We ran the RPA on a reaction (on r2SCAN's orbitals) on calcium iron hydride (Fm-3m) and found that its RPA mean reaction energy for full H2 release is 1.64 eV per molecule.
We ran the RPA on a reaction (on r2SCAN's orbitals, with some energies from r2SCAN) on MgBaH4 (Cmcm) (remark: from its rivals and with the correction of another form of a product) and found that its RPA mean reaction energy for full H2 release is 1.43 eV per molecule.